| formula | space group | case | experiment | functional | remark | result |
|---|---|---|---|---|---|---|
| In4AlP5 | Cm | neutral P vacancy (site 1 of 5), 30-atom cell, from the pure elements | - | LDA | doubtful: it includes the strain energy of another functional's geometry | formation energy 2.63 eV |
| Ti2CN | R-3m | P substituting for N, 1 in 7 | - | PBEsol | - | cell parameter a 3.044 Å; unit-cell parameter c 14.94 Å; ⟨d⟩ from the doped site to its 6 NNs 2.300 Å; ΔV_atom/V_atom 4.066 % |
| WZ aluminium arsenide | - | - | AlAs (F-43m): shear modulus = 42.4 GPa, Young's modulus = 116 GPa | GFN1-xTB (tight binding) | - | G_H 27.53 GPa; E_VRH 72.69 GPa; C11 106.5 GPa; C12 54.30 GPa; C13 37.79 GPa; C33 134.4 GPa |
| RbCsO6Cl2 | No. 160 | neutral Cl monovacancy (site 2 of 2), 30-atom simulation cell, with respect to the elemental phases | - | PBE+D3(BJ) | doubtful: it includes the strain energy of another functional's geometry | formation energy 1.24 eV |
| Ga3Al2P5 | Cm | (010) surface, 3.8 Å film | - | LDA | - | surface energy γ 0.85 J/m^2 |
| gadolinium yttrium nitride GdYN2 | No. 123 | - | - | PET-OMat-S (machine-learned potential) | without LO-TO splitting | highest Γ-point phonon frequency 398 cm-1 |
| Hf | Fm-3m | (110) surface, 14.0 Å film | - | rSCAN | - | density of states N(E) averaged over approximately E_F ± 0.2 eV 1.201 states/eV per atom |
| chalcopyrite copper gallium selenide | - | (110) surface, 6.0 Å thick film | - | LDA | - | ionization potential 5.65 eV |
| MoSi3C4 | No. 156 | (11-20) surface, 7.8 Å thick film | - | WC | - | work function 4.75 eV |
| Sn2SSe | No. 26 | two-dimensional crystal, 4 monolayers | - | HSE06@PBE | doubtful | ionization potential 4.74 eV |
| In2TeS | No. 8 | - | - | PBE+D3(BJ) | - | cell parameter a 7.131 Å; cell length b 4.117 Å; unit-cell parameter c 8.673 Å; density 5.278 g/cm³; average distance from each atom to its closest neighbor 2.700 Å; Te–neighbour distance averaged over the 3 closest atoms 2.807 Å |
| C54-titanium disilicide | - | (100) surface, 3.6 Å thick film | TiSi2 (Fddd): work function = 4 eV | PBE | - | work function 3.88 eV |
| Ti2ZnSi | Pmmm | (110) surface, 4.5 Å film | - | PET-MAD-S 1.6 (machine-learned potential) | - | surface energy γ 1.78 J/m^2 |
| tantalum tungsten telluride TaWTe4 | No. 187 | neutral Te monovacancy (next to 3 Ta), supercell of 24 atoms | - | RPBE | doubtful | density of states N(E) averaged over approximately E_F ± 0.4 eV 0.380 states/eV per atom |
| Hg3STe2 | No. 156 | Cd atom occupying a Hg lattice site (next to 4 Te), 1 out of 12 | - | PET-OMat-S (machine-learned potential) | - | substitution energy E_sub -0.58 eV |
| thortveitite-type indium pyrosilicate | - | - | - | HSE06@PBE | - | theoretical energy band gap 4.70 eV |
| B2 nickel monoaluminide | No. 221 | - | band gap = 0 eV (CsCl structure, metallic, no gap) | AM05 | - | theoretical energy band gap 0.00 eV |
| Cu-Al compound Cu2Al3 | No. 12 | (010) surface, 4.4 Å thick film | - | r2SCAN | doubtful: it includes the strain energy of another functional's geometry | surface energy γ 1.29 J/m^2 |
| Mo2S3Te | No. 156 | neutral Te monovacancy, 24-atom simulation cell, with respect to the elemental phases | - | r2SCAN+rVV10 | - | formation energy 1.56 eV |
| vanadium(IV) sulfide | No. 164 | two-dimensional crystal, 3 monolayers | - | LDA | - | cleavage energy E_cl 0.30 J/m^2 |
| niobium(II) oxide | No. 221 | (110) surface, 4.0 Å thick film | - | PBEsol | - | density of states N(E) averaged over approximately E_F ± 0.2 eV 0.823 states/eV per atom |
| Sr-La compound SrLa | - | (11-20) slab, ca. 12 Å thick, outermost strontium exchanged for calcium | - | PBEsol | - | work function 2.85 eV |
| CdI2-type hafnium disulphide | - | neutral native S interstitial, Hf-rich chemical potentials, 27 atoms per supercell, biaxial ε_∥ = -1% in (0001) | - | r2SCAN | doubtful: it includes the strain energy of another functional's geometry | formation energy 5.13 eV |
| cadmium mercury bromide CdHgBr4 | No. 12 | two-dimensional crystal, number of layers: 1 | - | PBEsol+D3 | - | ionization potential 7.02 eV |